La on Ti's site in a stack of monoclinic HfO2(010) between TiN(001) electrodes with 7.5 more O per nm², in the electrode's outer plane at interface 1, at a site bonded to 5 N + 1 O, 9.4×10¹³ per cm² by r²SCAN (remark: one site in one model; not checked against measurements) → defect formation energy with E_F fixed at the electrode's Fermi level and bulk dhcp La and hcp Ti as reservoirs 0.31 eV